Simulation summary

Calculations on TiSnPtS6 (space group R3, rhombohedral) (at 4 GPa) with rVV10 yield a cell volume per atom of 20 Å^3/atom.

With LC-ωPBE, we obtain for B2NP (space group P3m1, trigonal) (-1.5% biaxial strain in the (11-20) plane) a calculated E_gap of 5.7 eV.

With PET-OMAD-S (machine-learned potential), we obtain for Ir7Ru (space group P-6m2, hexagonal) a v_t (polycrystal) of 2.920 km/s and an elastic Debye temperature θ_D of 402.6 K.

With PBEsol, we obtain for Ag7In (space group Fm-3m, cubic) a cell volume per atom of 17 Å^3/atom.